Simulation summary

O on N's site in a stack of monoclinic HfO2(010) between TiN(001) electrodes with 7.5 more O per nm² (4.4 angstrom beneath interface no. 1 within the electrode, bonding partners 6 Ti, 9.4×10¹³ per square centimetre) was studied in LAK (remark: one site in one model; only its sign was checked against measurements), where its shift of the electron barrier (positive if the effective work function rises) equals -0.03 eV.
Within HSE, O on N's site in a stack of orthorhombic Hf0.5Zr0.5O2 between TiN(111) electrodes with 5.6 more O per nm² (3.5 Å inside the electrode from interface 1, at a site bonded to 6 Ti, 6.3×10¹³ per cm²) (remark: one site in one model; run without spin; only its sign was checked against measurements) is found to have a shift of the electron barrier (positive if the effective work function rises) of -0.02 eV.
Al at Ti's lattice site in an m-ZrO$_{2}$(010) stack between TiN(001) electrodes (at interface 1, in the electrode monolayer next to the oxide, with 5 N–defect and 1 O–defect bonds, 9.2×10¹³ cm⁻²) was studied in GGA-PBEsol (remark: one site in one model; the oxide holds a little charge at the Fermi level; only its sign was checked against measurements), where its shift of the electron barrier (positive if the effective work function rises) equals 0.01 eV.
Within HSE, a C vacancy in a stack of amorphous HfO2 between Ti3AlC(001) electrodes (2.0 angstrom beneath interface no. 1 within the electrode, bonding partners 6 Ti, 7.2×10¹³ per square centimetre) (remark: one site in one model; run without spin; only its sign was checked against measurements) is found to have a shift of the electron barrier (positive if the effective work function rises) of 0.02 eV.